DFT-r2SCAN gives the (0001) surface of MnCr2VTe6 (space group R-3) a vacuum work function of 4.6 eV.
DFT-r2SCAN gives a (104)-oriented surface of intermetallic Mo3Cr (space group #129) a vacuum work function of 4.6 eV.
DFT-r2SCAN gives a (112)-oriented surface of intermetallic MgCoNi (space group #74) a vacuum work function of 3.9 eV.
DFT-r2SCAN predicts that a (332)-oriented surface of tetragonal iron hemiboride has a vacuum work function of 4.6 eV. In experiments on Fe2B (I4/mcm), the work function is 3.3 eV.